Computed values

| Formula | Symmetry | Method | Remark | Highest Γ-point phonon frequency [1/cm] |
|---|---|---|---|---|
| tetragonal NaTlF4 | I41/amd | r²SCAN | without LO-TO splitting | 448 |
| CdBe4Te5 | I-4 | r²SCAN | without LO-TO splitting | 468 |